Calculated properties

Compound  Symmetry  Case  Theory  Calculated Eg [eV]  expt.
SbSeBr  P63mc  -  rev-vdW-DF2  0.8  SbSeBr (SbSI type, Pnma): band gap = 1.84 eV
Pb2Be2SSe3  P3m1  -  PBEsol  0.2  -
MgCdHg2Se4  P-1  -1.2% biaxial strain in the (010) plane  HSE06  2.0  -
In3Te  Imm2  -  HSE06  0.0  -
ScCl3  C2/m  at 2 GPa  rev-vdW-DF2  2.8  -
HgZnCdMgTe4  Pmm2  +2% uniaxial strain along [010]  HSE06  1.5  -
NbTaY2N4O2  Pm  -  LDA  2.2  -
CaSbTe2F  P4/nmm  on the lattice of CaSbSe2F  rev-vdW-DF2  0.0  -
C18H8N4O2  C2/m  -  HSE06+D3(BJ)  2.8  -
PbSn3Ag2  Pn-3m  on the lattice of Cu2Sn3Pb  PBEsol  0.0  -
PdSc2Sb3  P-4m2  +1.5% biaxial strain in the (001) plane  PBEsol  0.0  -
Zn2HgBe2Se5  R3m  -0.75% uniaxial strain along [11-20]  HSE06  1.5  -